compound & space group & functional & result \\
\hline
CSe$_2$ & Pa$\bar{3}$, no. 205 & rev-vdW-DF2 & elastic constant C44 4.06 GPa; Poisson's ratio (Hill average) 0.296 \\
MnFePt$_4$Ga$_2$ & P4/mmm, no. 123 & DFT-PBEsol & elastic constant C44 73.41 GPa; Poisson's ratio (Hill average) 0.351; longitudinal speed of sound in a polycrystal 4.492 km/s; transverse speed of sound in a polycrystal 2.152 km/s; elastic Debye temperature 298.2 K \\
Ba$_2$RuCdN & P4/mmm, no. 123 & SevenNet-0 (machine-learned potential) & elastic constant C44 11.09 GPa; Poisson's ratio (Hill average) 0.339; longitudinal speed of sound in a polycrystal 3.489 km/s; transverse speed of sound in a polycrystal 1.720 km/s; elastic Debye temperature 188.1 K \\
Al$_4$SbSe$_3$ & I4/mmm, no. 139 & MACE-MPA-0 (machine-learned potential) & elastic constant C44 24.35 GPa; Poisson's ratio (Hill average) 0.266; longitudinal speed of sound in a polycrystal 4.779 km/s; transverse speed of sound in a polycrystal 2.699 km/s; elastic Debye temperature 323.9 K \\
Zn$_2$STe & I$\bar{4}$2d, no. 122 & PET-MAD-S 1.6+D3(BJ) (machine-learned potential) & elastic constant C44 39.54 GPa; Poisson's ratio (Hill average) 0.300; longitudinal speed of sound in a polycrystal 4.372 km/s; transverse speed of sound in a polycrystal 2.337 km/s; elastic Debye temperature 272.3 K \\
FeCo4Ga3 & P4/mmm & PET-OMat-S (machine-learned potential) & elastic constant C44 105.8 GPa; Poisson's ratio (Hill average) 0.322; longitudinal speed of sound in a polycrystal 5.516 km/s; transverse speed of sound in a polycrystal 2.825 km/s; elastic Debye temperature 412.8 K \\
Al$_4$B$_3$P$_3$As$_4$ & R3m, no. 160 & MACE-MPA-0 (machine-learned potential) & elastic constant C44 32.66 GPa; Poisson's ratio (Hill average) 0.333; Vickers hardness (empirical estimate) 4.527 GPa; longitudinal speed of sound in a polycrystal 5.913 km/s; transverse speed of sound in a polycrystal 2.956 km/s; elastic Debye temperature 373.8 K \\
FeCoGa & P6$_3$/mmc, no. 194 & MACE-MPA-0 (machine-learned potential) & elastic constant C44 24.17 GPa; Poisson's ratio (Hill average) 0.358; longitudinal speed of sound in a polycrystal 5.407 km/s; transverse speed of sound in a polycrystal 2.541 km/s; elastic Debye temperature 369.4 K \\